{"formula": "beta-USi2", "sg": "P6/mmm", "xc": "r²SCAN", "remark": "doubtful: the cell isn't fully relaxed", "softest optical mode frequency at q = 0 (negative if unstable) [cm^-1]": 194.1}
{"formula": "tetragonal NaBeSb", "sg": "No. 129", "xc": "SevenNet-0 (machine-learned potential)", "softest optical mode frequency at q = 0 (negative if unstable) [cm^-1]": 41.73}
{"formula": "rhombohedral NaBrF6", "sg": "No. 166", "xc": "AM05", "softest optical mode frequency at q = 0 (negative if unstable) [cm^-1]": -46.88}
{"formula": "tetragonal HfFe2Pd9", "sg": "No. 123", "xc": "PET-OMat-S (machine-learned potential)", "softest optical mode frequency at q = 0 (negative if unstable) [cm^-1]": 72.77}
{"formula": "hexagonal Ga2AsTe", "sg": "No. 194", "xc": "r²SCAN", "softest optical mode frequency at q = 0 (negative if unstable) [cm^-1]": 37.71}
{"formula": "rhombohedral AuCd5Ga4", "sg": "No. 166", "xc": "PET-MAD-S 1.6 (machine-learned potential)", "softest optical mode frequency at q = 0 (negative if unstable) [cm^-1]": 11.73}
{"formula": "monoclinic LiCuIn2Se2S2", "sg": "No. 5", "xc": "PET-OMAD-S+D3(BJ) (machine-learned potential)", "softest optical mode frequency at q = 0 (negative if unstable) [cm^-1]": 57.02}
{"formula": "cubic NbB12", "sg": "No. 225", "xc": "GGA-PBEsol", "softest optical mode frequency at q = 0 (negative if unstable) [cm^-1]": 82.83}
{"formula": "UNi5", "sg": "F-43m", "case": "+2% biaxial strain in the (001) plane", "xc": "MACE-MPA-0 (machine-learned potential)", "softest optical mode frequency at q = 0 (negative if unstable) [cm^-1]": 59.17}
{"formula": "hexagonal Ti4GaSiC2", "sg": "No. 187", "xc": "PET-OMat-S (machine-learned potential)", "softest optical mode frequency at q = 0 (negative if unstable) [cm^-1]": 99.68}
{"formula": "tetragonal HfTi2Zn3", "sg": "No. 123", "xc": "PET-OMat-S (machine-learned potential)", "softest optical mode frequency at q = 0 (negative if unstable) [cm^-1]": 96.66}
{"formula": "triclinic C46H26Br6N8O12", "sg": "No. 2", "case": "under 1.5 GPa pressure", "xc": "HSE06+D3(BJ)", "softest optical mode frequency at q = 0 (negative if unstable) [cm^-1]": 15.63}